Computed values

| Compound | Case | Method | Remark | Result |
|---|---|---|---|---|
| the fcc Rh(001) / fcc Ir(001) junction | listed from the bottom up, strained by up to 0.6%, close-packed rows parallel | r²SCAN | an idealized interface | Bader charge per area on the lower Rh (positive = electron loss) 0.5 e/nm²; net Bader charge per unit area of the upper Ir -0.5 e/nm² |
| fcc Rh(111)–fcc Rh(111) contact with a bcc Ta(110) interlayer 4 monolayers thick | stack listed bottom to top, 11:9:11 surface unit cells, maximum strain 0.4%, twist between close-packed rows of successive crystals 5° then 5°, leads aligned | r²SCAN | an idealized interface | Bader charge per area on the lower Rh (positive = electron loss) -6.3 e/nm²; σ_Bader(Ta) 12.7 e/nm²; net Bader charge per unit area of the upper Rh -6.3 e/nm² |